Simulation summary

rVV10 predicts that TiWAl10 [P312] (+1.5% biaxial strain in the (0001) plane, other dimensions held) has an electronic density of states near the Fermi level (within about 0.4 eV) of 0.516 states/eV per atom and a spin polarisation of the electronic states near the Fermi level of -0.96 %.
r²SCAN+D3(BJ) gives MoW₂ZrSe₃S₅ [Pm, #6] (under uniaxial strain of +1% in the [100] direction, other dimensions fixed) an electronic density of states near the Fermi level (within about 0.4 eV) of 0.250 states/eV per atom, an energy relative to the unstrained structure of 1.090 meV per atom and a uniaxial stress (+ tensile, − compressive) of 1.890 GPa.